First-principles data

Within SCAN, Ga3PAs2 (P3m1, #156) is found to have a calculated E_g (direct) of 1.182 eV.